[scalar-relativistic Hartree-Fock] isolated system of one neutral helium atom and one neutral indium atom, lowest state found, referenced to the free atoms (remark: not checked against measurements): interaction energy (0.07 Å apart) = 11401.4 eV, interaction energy (0.1 Å apart) = 6611.5 eV, interaction energy (0.125 Å apart) = 4561.9 eV, interaction energy (0.15 Å apart) = 3318.4 eV, interaction energy (0.2 Å apart) = 1970.9 eV, interaction energy (0.25 Å apart) = 1281.2 eV
[scalar-relativistic r2SCAN] isolated system of one neutral scandium atom and one neutral rhodium atom, lowest state found, referenced to the free atoms (remark: not checked against measurements): interaction energy (0.25 Å apart) = 9780.9 eV, interaction energy (0.3 Å apart) = 6519.5 eV, interaction energy (0.35 Å apart) = 4377.0 eV, interaction energy (0.4 Å apart) = 3050.7 eV, interaction energy (0.45 Å apart) = 2196.2 eV, interaction energy (0.5 Å apart) = 1619.2 eV
[scalar-relativistic LDA] isolated system of one neutral potassium atom and one neutral chromium atom, lowest state found, referenced to the free atoms (remark: not checked against measurements): interaction energy (1.8 Å apart) = 2.507 eV, interaction energy (2 Å apart) = 0.947 eV, interaction energy (2.2 Å apart) = 0.101 eV, interaction energy (2.4 Å apart) = -0.421 eV, interaction energy (2.6 Å apart) = -0.737 eV, interaction energy (2.8 Å apart) = -0.908 eV
[scalar-relativistic r2SCAN] an isolated pair of neutral Ne and Cs atoms, lowest electronic state found, relative to the separate atoms (remark: not checked against measurements): interaction energy (1.2 Å apart) = 42.29 eV, interaction energy (1.3 Å apart) = 29.65 eV, interaction energy (1.4 Å apart) = 21.23 eV, interaction energy (1.5 Å apart) = 15.34 eV, interaction energy (1.6 Å apart) = 11.08 eV, interaction energy (1.8 Å apart) = 5.662 eV
[scalar-relativistic LDA] isolated system of one neutral beryllium atom and one neutral sulfur atom, lowest state found, referenced to the free atoms (remark: not checked against measurements): interaction energy (0.3 Å apart) = 726.7 eV, interaction energy (0.35 Å apart) = 512.2 eV, interaction energy (0.4 Å apart) = 366.8 eV, interaction energy (0.45 Å apart) = 267.0 eV, interaction energy (0.5 Å apart) = 197.8 eV, interaction energy (0.6 Å apart) = 114.9 eV
[scalar-relativistic LDA] an isolated pair of neutral P and Zn atoms, lowest electronic state found, relative to the separate atoms (remark: not checked against measurements): interaction energy (1.1 Å apart) = 39.53 eV, interaction energy (1.2 Å apart) = 25.57 eV, interaction energy (1.3 Å apart) = 16.32 eV, interaction energy (1.4 Å apart) = 10.08 eV, interaction energy (1.5 Å apart) = 5.894 eV, interaction energy (1.6 Å apart) = 3.128 eV
[scalar-relativistic r2SCAN] an isolated pair of neutral Mn and Ir atoms, lowest electronic state found, relative to the separate atoms (remark: not checked against measurements; lacks spin-orbit coupling, which matters here): interaction energy (1 Å apart) = 136.5 eV, interaction energy (1.1 Å apart) = 81.01 eV, interaction energy (1.2 Å apart) = 47.26 eV, interaction energy (1.3 Å apart) = 26.91 eV, interaction energy (1.4 Å apart) = 14.82 eV, interaction energy (1.5 Å apart) = 7.734 eV
[scalar-relativistic r2SCAN] an isolated pair of neutral Si and Rh atoms, lowest electronic state found, relative to the separate atoms (remark: not checked against measurements): interaction energy (0.2 Å apart) = 11303.3 eV, interaction energy (0.25 Å apart) = 6926.2 eV, interaction energy (0.3 Å apart) = 4553.3 eV, interaction energy (0.35 Å apart) = 3170.9 eV, interaction energy (0.4 Å apart) = 2256.4 eV, interaction energy (0.45 Å apart) = 1612.9 eV
[scalar-relativistic CCSD(T)] an isolated pair of neutral Xe and Lu atoms, lowest electronic state found, relative to the separate atoms (remark: not checked against measurements): interaction energy (2.2 Å apart) = 4.688 eV, interaction energy (2.4 Å apart) = 2.517 eV, interaction energy (2.6 Å apart) = 1.325 eV, interaction energy (2.8 Å apart) = 0.713 eV
[scalar-relativistic LDA] isolated system of one neutral mercury atom and one neutral bismuth atom, lowest state found, referenced to the free atoms (remark: not checked against measurements; lacks spin-orbit coupling, which matters here): interaction energy (2 Å apart) = 4.840 eV, interaction energy (2.2 Å apart) = 1.528 eV, interaction energy (2.4 Å apart) = 0.277 eV, interaction energy (2.6 Å apart) = -0.124 eV, interaction energy (2.8 Å apart) = -0.363 eV, interaction energy (3 Å apart) = -0.408 eV
[scalar-relativistic CCSD(T)] isolated system of one neutral boron atom and one neutral selenium atom, lowest state found, referenced to the free atoms (remark: not checked against measurements): interaction energy (0.35 Å apart) = 1018.3 eV, interaction energy (0.4 Å apart) = 727.5 eV, interaction energy (0.45 Å apart) = 522.4 eV, interaction energy (0.5 Å apart) = 381.2 eV, interaction energy (0.6 Å apart) = 215.2 eV, interaction energy (0.7 Å apart) = 130.2 eV
[scalar-relativistic Hartree-Fock] an isolated pair of neutral H and Xe atoms, lowest electronic state found, relative to the separate atoms (remark: not checked against measurements): interaction energy (0.25 Å apart) = 722.1 eV, interaction energy (0.3 Å apart) = 487.7 eV, interaction energy (0.35 Å apart) = 340.4 eV, interaction energy (0.4 Å apart) = 245.8 eV, interaction energy (0.45 Å apart) = 183.3 eV, interaction energy (0.5 Å apart) = 140.5 eV
[scalar-relativistic ωB97M-V] isolated system of one neutral cadmium atom and one neutral hafnium atom, lowest state found, referenced to the free atoms (remark: not checked against measurements; lacks spin-orbit coupling, which matters here): interaction energy (1.8 Å apart) = 10.74 eV, interaction energy (2 Å apart) = 5.059 eV, interaction energy (2.2 Å apart) = 2.223 eV, interaction energy (2.4 Å apart) = 0.827 eV, interaction energy (2.6 Å apart) = 0.175 eV, interaction energy (2.8 Å apart) = -0.098 eV
[scalar-relativistic CCSD(T)] isolated system of one neutral cobalt atom and one neutral yttrium atom, lowest state found, referenced to the free atoms (remark: not checked against measurements): interaction energy (0.8 Å apart) = 293.7 eV, interaction energy (0.9 Å apart) = 167.4 eV, interaction energy (1 Å apart) = 97.96 eV, interaction energy (1.1 Å apart) = 57.73 eV, interaction energy (1.2 Å apart) = 33.41 eV, interaction energy (1.8 Å apart) = -1.507 eV
[scalar-relativistic PBE0] isolated system of one neutral fluorine atom and one neutral antimony atom, lowest state found, referenced to the free atoms (remark: not checked against measurements): interaction energy (0.2 Å apart) = 8426.9 eV, interaction energy (0.25 Å apart) = 5186.9 eV, interaction energy (0.3 Å apart) = 3412.1 eV, interaction energy (0.35 Å apart) = 2376.4 eV, interaction energy (0.4 Å apart) = 1711.8 eV, interaction energy (0.45 Å apart) = 1245.5 eV
[scalar-relativistic PBE0] an isolated pair of neutral B and Cd atoms, lowest electronic state found, relative to the separate atoms (remark: not checked against measurements): interaction energy (0.9 Å apart) = 65.36 eV, interaction energy (1 Å apart) = 41.64 eV, interaction energy (1.1 Å apart) = 27.21 eV, interaction energy (1.2 Å apart) = 18.03 eV, interaction energy (1.3 Å apart) = 11.99 eV, interaction energy (1.4 Å apart) = 7.925 eV
[scalar-relativistic Hartree-Fock] an isolated pair of neutral Na and Fe atoms, lowest electronic state found, relative to the separate atoms (remark: not checked against measurements): interaction energy (1.6 Å apart) = 6.859 eV, interaction energy (1.8 Å apart) = 4.190 eV, interaction energy (2 Å apart) = 2.701 eV, interaction energy (2.2 Å apart) = 1.683 eV, interaction energy (2.4 Å apart) = 0.989 eV
[scalar-relativistic MP2] isolated system of one neutral lithium atom and one neutral nitrogen atom, lowest state found, referenced to the free atoms (remark: not checked against measurements): interaction energy (0.6 Å apart) = 35.72 eV, interaction energy (0.7 Å apart) = 22.96 eV, interaction energy (0.8 Å apart) = 15.51 eV, interaction energy (0.9 Å apart) = 10.54 eV, interaction energy (1 Å apart) = 7.053 eV, interaction energy (1.1 Å apart) = 4.658 eV
[scalar-relativistic ωB97M-V] isolated system of one neutral beryllium atom and one neutral antimony atom, lowest state found, referenced to the free atoms (remark: not checked against measurements): interaction energy (0.9 Å apart) = 66.96 eV, interaction energy (1 Å apart) = 44.39 eV, interaction energy (1.1 Å apart) = 30.18 eV, interaction energy (1.2 Å apart) = 20.77 eV, interaction energy (1.3 Å apart) = 14.27 eV, interaction energy (1.4 Å apart) = 9.701 eV
[scalar-relativistic MP2] isolated system of one neutral potassium atom and one neutral platinum atom, lowest state found, referenced to the free atoms (remark: not checked against measurements): interaction energy (0.9 Å apart) = 232.6 eV
[scalar-relativistic MP2] an isolated pair of neutral Ni and Te atoms, lowest electronic state found, relative to the separate atoms (remark: not checked against measurements; less sure, as one determinant describes the pair poorly): interaction energy (1.8 Å apart) = 0.811 eV, interaction energy (2 Å apart) = -1.818 eV, interaction energy (2.2 Å apart) = -2.599 eV
[scalar-relativistic PBE0] isolated system of one neutral chlorine atom and one neutral calcium atom, lowest state found, referenced to the free atoms (remark: not checked against measurements): interaction energy (0.45 Å apart) = 1048.7 eV, interaction energy (0.5 Å apart) = 792.2 eV, interaction energy (0.6 Å apart) = 483.7 eV, interaction energy (0.7 Å apart) = 316.4 eV, interaction energy (0.8 Å apart) = 205.4 eV, interaction energy (0.9 Å apart) = 130.8 eV
[scalar-relativistic r2SCAN] isolated system of one neutral neon atom and one neutral silicon atom, lowest state found, referenced to the free atoms (remark: not checked against measurements): interaction energy (0.1 Å apart) = 10474.8 eV, interaction energy (0.125 Å apart) = 7358.1 eV, interaction energy (0.15 Å apart) = 5441.7 eV, interaction energy (0.2 Å apart) = 3254.3 eV, interaction energy (0.25 Å apart) = 2067.2 eV, interaction energy (0.3 Å apart) = 1368.4 eV
[scalar-relativistic MP2] isolated system of one neutral iron atom and one neutral molybdenum atom, lowest state found, referenced to the free atoms (remark: not checked against measurements): interaction energy (0.7 Å apart) = 527.5 eV, interaction energy (0.8 Å apart) = 289.7 eV, interaction energy (0.9 Å apart) = 163.9 eV
[scalar-relativistic CCSD(T)] an isolated pair of neutral Cl and Rh atoms, lowest electronic state found, relative to the separate atoms (remark: not checked against measurements): interaction energy (1.3 Å apart) = 23.67 eV, interaction energy (1.4 Å apart) = 13.70 eV, interaction energy (1.5 Å apart) = 7.228 eV, interaction energy (1.6 Å apart) = 3.036 eV, interaction energy (1.8 Å apart) = -1.337 eV, interaction energy (2 Å apart) = -2.908 eV
[scalar-relativistic LDA] an isolated pair of neutral La and Hf atoms, lowest electronic state found, relative to the separate atoms (remark: not checked against measurements; lacks spin-orbit coupling, which matters here): interaction energy (1.8 Å apart) = 5.031 eV, interaction energy (2 Å apart) = -0.771 eV, interaction energy (2.2 Å apart) = -3.172 eV, interaction energy (2.4 Å apart) = -3.849 eV
[scalar-relativistic ωB97M-V] an isolated pair of neutral Kr and Cs atoms, lowest electronic state found, relative to the separate atoms (remark: not checked against measurements): interaction energy (2.2 Å apart) = 6.279 eV, interaction energy (2.4 Å apart) = 3.382 eV, interaction energy (2.6 Å apart) = 1.786 eV, interaction energy (2.8 Å apart) = 0.923 eV, interaction energy (3 Å apart) = 0.467 eV, interaction energy (3.25 Å apart) = 0.196 eV
[scalar-relativistic Hartree-Fock] isolated system of one neutral argon atom and one neutral rhenium atom, lowest state found, referenced to the free atoms (remark: not checked against measurements; lacks spin-orbit coupling, which matters here): interaction energy (2.8 Å apart) = 0.709 eV, interaction energy (3 Å apart) = 0.462 eV, interaction energy (3.25 Å apart) = 0.269 eV, interaction energy (3.5 Å apart) = 0.155 eV
[scalar-relativistic LDA] isolated system of one neutral oxygen atom and one neutral lutetium atom, lowest state found, referenced to the free atoms (remark: not checked against measurements): interaction energy (0.2 Å apart) = 8983.5 eV, interaction energy (0.25 Å apart) = 5469.5 eV, interaction energy (0.3 Å apart) = 3547.0 eV, interaction energy (0.35 Å apart) = 2369.0 eV, interaction energy (0.4 Å apart) = 1623.7 eV, interaction energy (0.45 Å apart) = 1144.6 eV
[scalar-relativistic MP2] isolated system of one neutral platinum atom and one neutral gold atom, lowest state found, referenced to the free atoms (remark: not checked against measurements): interaction energy (0.45 Å apart) = 8066.5 eV, interaction energy (1 Å apart) = 345.7 eV, interaction energy (1.1 Å apart) = 218.0 eV
[scalar-relativistic MP2] isolated system of one neutral copper atom and one neutral indium atom, lowest state found, referenced to the free atoms (remark: not checked against measurements): interaction energy (0.8 Å apart) = 399.4 eV, interaction energy (0.9 Å apart) = 252.3 eV, interaction energy (1.2 Å apart) = 63.16 eV, interaction energy (1.3 Å apart) = 39.50 eV, interaction energy (1.4 Å apart) = 24.67 eV, interaction energy (1.5 Å apart) = 15.24 eV
[scalar-relativistic r2SCAN] isolated system of one neutral calcium atom and one neutral krypton atom, lowest state found, referenced to the free atoms (remark: not checked against measurements): interaction energy (0.25 Å apart) = 7860.7 eV, interaction energy (0.3 Å apart) = 5137.7 eV, interaction energy (0.35 Å apart) = 3563.2 eV, interaction energy (0.4 Å apart) = 2550.6 eV, interaction energy (0.45 Å apart) = 1801.2 eV, interaction energy (0.5 Å apart) = 1305.3 eV